{"compound": "tetragonal CdZnSnSe4", "space_group": "I-4", "system": "biaxially strained by +2% in the (001) plane, cell otherwise fixed", "method": "PET-MAD-S 1.6 (machine-learned potential)", "E_strain [meV per atom]": 4.783, "mean in-plane normal stress in the tension-positive convention [GPa]": 1.328}
{"compound": "infinite-layer SrCuO2", "space_group": "P4/mmm", "method": "r2SCAN-L", "formation enthalpy [eV per atom]": -1.90}
{"compound": "rhombohedral Cd3HgS4", "space_group": "R3m", "method": "Stillinger-Weber (force field)", "volume [Å3/atom]": 24.9}
{"compound": "monoclinic TaRh", "space_group": "P21/m", "method": "optB86b-vdW", "volume [Å3/atom]": 15.8}
{"compound": "tetragonal InAg6Al", "space_group": "P4/mmm", "method": "PET-MAD-S 1.6 (machine-learned potential)", "bulk modulus B [GPa]": 80}
{"compound": "rhombohedral Ge4TeSe3", "space_group": "R3m", "method": "DFT-r2SCAN", "calculated VBM–CBM gap [eV]": 0.17}
{"compound": "tetragonal SiO2", "space_group": "I-4", "method": "DD-RSH-CAM", "calculated VBM–CBM gap [eV]": 11.18, "measured": "SiO2 (quartz, P3121): band gap 9.0 eV (approximate)"}
{"compound": "tetragonal SnGe3Si6", "space_group": "I-4m2", "system": "[110] axis strained uniaxially by -3%", "method": "DFT-r2SCAN", "volume [Å3/atom]": 21.9}